[DFT-r2SCAN] barium hafnium titanium oxide Ba₂HfTiO₆ in #225: magnetic moment per atom = 0.0 Bohr magnetons per atom
[r²SCAN+rVV10] Ca₃AsN in #74: magnetic moment per atom = 0.0 Bohr magnetons per atom
[r²SCAN+rVV10] OsSbP in #31: magnetic moment per atom = 0.0 Bohr magnetons per atom
[DFT-HSE06] MgSb₂O₆ in #162: magnetic moment per atom = 0.0 Bohr magnetons per atom
[DFT-r2SCAN] YbAgSn in P-6m2: magnetic moment per atom = 0.0 Bohr magnetons per atom
[DFT-PBEsol] CsCl-type CaTl in Pm-3m: magnetic moment per atom = 0.0 Bohr magnetons per atom
[DFT-HSE06] ZnGeAsP in #9: magnetic moment per atom = 0.0 Bohr magnetons per atom
[DFT-r2SCAN] niobium iron silicide Nb₄FeSi in #124: magnetic moment per atom = 0.0 Bohr magnetons per atom
[DFT-r2SCAN] strontium rhodium silicide SrRhSi in #129: magnetic moment per atom = 0.0 Bohr magnetons per atom
[DFT-r2SCAN] silver aluminum titanium sulfide AgAlTi₂S₆ in #162: magnetic moment per atom = 0.0 Bohr magnetons per atom
[DFT-r2SCAN] Cs₂RbSbO₃ in #4: magnetic moment per atom = 0.0 Bohr magnetons per atom
[DFT-r2SCAN] actinium rhodium boride AcRh₃B₂ in #191: magnetic moment per atom = 0.0 Bohr magnetons per atom
[DFT-r2SCAN] Na2Ag2Br3Cl in P4/mmm: magnetic moment per atom = 0.0 Bohr magnetons per atom
[r²SCAN+rVV10] barium germanide BaGe₃ in #194: magnetic moment per atom = 0.0 Bohr magnetons per atom
[r²SCAN+rVV10] sodium aluminum oxide Na₂Al₄O₇ in #162: magnetic moment per atom = 0.0 Bohr magnetons per atom
[DFT-r2SCAN] lithium scandium oxide LiSc₂O₃ in #12: magnetic moment per atom = 0.0 Bohr magnetons per atom